Calculated properties

* theta-Al2O3 [C2/m], Hf on Al's site next to a vacancy of Al, charge 0, spin 1, on the Al site with 4 O at a mean 1.77 Å and the Al site with 4 O at a mean 1.77 Å, about Cs symmetry, nucleus: O with 3 Al at 1.77 to 1.89 Å, 2.49 Å from the atom with the most spin, mean of 2 alike: hybrid DFT (HSE06) (remark: the ground state is unsure) net p spin on the atom (in its PAW sphere) 0.085 electrons
* AlN, (Ge(Al) + Zr(Al)) complex, charge +1, spin 1/2, about Cs symmetry, nucleus: N with 1 Ge at 1.89 Å and 3 Al at 1.91 to 1.93 Å, 5.02 Å from the atom with the most spin: hybrid DFT (HSE06) (remark: this charge is never the stable one) net p spin on the atom (in its PAW sphere) 0.004 electrons
* HfZrO4 [#7], (F(O) + Si(Hf)) complex, polar orthorhombic phase, Hf and Zr in alternate (001) planes, charge 0, spin 1/2, on the O site with 2 Hf and 1 Zr at a mean 2.11 Å, about C1 symmetry, nucleus: O with 1 Si at 1.68 Å, 1 Hf at 2.17 Å and 1 Zr at 2.37 Å, 1.68 Å from the atom with the most spin: hybrid DFT (HSE06) (remark: this charge is never the stable one) net p spin on the atom (in its PAW sphere) 0.049 electrons
* monoclinic HfO2 [P21/c], Ba on Hf's site next to Sn on Hf's site, charge -1, spin 1/2, about C1 symmetry, nucleus: O with 1 O at 2.04 Å and 3 Hf at 2.11 to 2.23 Å, with the most spin: hybrid DFT (HSE06) net p spin on the atom (in its PAW sphere) 0.467 electrons
* hexagonal BN, N(B), at the measured lattice, charge -1, spin 1/2, about Cs symmetry, nucleus: N with 1 N at 1.42 Å and 2 B at 1.43 to 1.47 Å, 1.42 Å from the atom with the most spin, mean of 2 alike: hybrid DFT (HSE06) (remark: a lower, rearranged state exists) net p spin on the atom (in its PAW sphere) -0.003 electrons
* monoclinic ZrO2 [P21/c], Se on O's site, charge +1, spin 1/2, on the O site with 3 Zr at a mean 2.09 Å, about C1 symmetry, nucleus: O with 3 Zr at 2.06 to 2.27 Å, 2.42 Å from the atom with the most spin: hybrid DFT (HSE06) (remark: this charge is never the stable one) net p spin on the atom (in its PAW sphere) 0.191 electrons
* β-Ga2O3 [#12], (Ti(Ga) + V(Ga)) complex, charge +1, spin 1/2, on the Ga site with 4 O at a mean 1.84 Å and the Ga site with 4 O at a mean 1.84 Å, about C2 symmetry, nucleus: O with 4 Ga at 1.88 to 2.09 Å, 2.79 Å from the atom with the most spin, mean of 2 alike: hybrid DFT (HSE06) (remark: the ground state is unsure; may be spin-contaminated) net p spin on the atom (in its PAW sphere) 0.018 electrons
* GaN, (In(Ga) + V(Ga)) complex, charge 0, spin 3/2, about Cs symmetry, nucleus: N with 3 Ga at 1.94 Å, with the most spin: hybrid DFT (HSE06) net p spin on the atom (in its PAW sphere) 0.524 electrons